{"compound": "trigonal CsLiIn4Bi2", "space_group": "P3m1, trigonal", "method": "r2SCAN", "ΔHf [eV atom⁻¹]": -0.2}